We ran DFT (r2SCAN) on a Zn atom (bonded to 4 O; 2.91 Å from the defect) at an O vacancy holding one H (charge +1; as H on metal; the missing O was bonded to 1 Ga and 3 Zn; nearest metals Ga at 1.8 Å, Zn at 2.1 Å, Zn at 2.3 Å, Zn at 2.8 Å and Zn at 2.9 Å) in amorphous InGaZnO4 (cooled at 270 K/ps) (remark: not checked against measurements; a learned potential made the glass; without the cell's charged background, about 0.2 eV higher per unit of positive charge; with the core hole its sign may differ) and found that its ΔE$_{B}$(Zn 1s, initial state) with respect to the pristine-film Zn average is 0.08 eV and its initial-state contribution to the Zn 1s binding energy shift, referenced to the same atom with no defect present is 0.09 eV. We ran DFT (r2SCAN) on a Zn atom (bonded to 4 O; 3.52 Å from the defect) at interstitial H (charge -1; as a hydroxyl; nearest metals Zn at 2.4 Å, Zn at 2.6 Å, Zn at 2.6 Å, Ga at 2.7 Å and In at 2.7 Å) in amorphous In-Ga-Zn oxide (In:Ga:Zn = 1:1:4) (remark: not checked against measurements; a learned potential made the glass; the structure isn't a minimum in HSE06; it may ionize in a larger cell; metals trap two of the electrons, and in HSE06 such forms are almost never as stable as charge +1; without the cell's charged background, about 0.2 eV higher per unit of positive charge; with the core hole its sign may differ) and found that its ΔE$_{B}$(Zn 1s, initial state) with respect to the pristine-film Zn average is 0.13 eV and its initial-state contribution to the Zn 1s binding energy shift, referenced to the same atom with no defect present is -0.18 eV.